{"formula": "Ga₄Bi₃Sb", "sg": "P4̄3m, no. 215", "xc": "WC", "average DOS within approximately ±0.4 eV of the Fermi level [states/eV per atom]": 0.093}